low-cristobalite SiO₂(101) (single-silanol coverage: 4.9 nm⁻²), band of the Si-O stretch of O bonded to Hf and Si (mixed with the Hf-O stretch of O bonded to Hf and Si; one mode per cell) at the reacting site after the step O-Hf(NEtMe)(OH)2* + H2O → O-Hf(OH)3* + HNEtMe (earlier: Hf(NEtMe)4 binds at O-H and loses NEtMe as HNEtMe, then H2O replaces the grafted group's NEtMe with OH, releasing HNEtMe (twice)), 1.6 nm² surface cell / PBEsol (remark: not checked against measurements; the product may have lower forms) / infrared intensity (per cell, field normal to the surface) 310 km/mol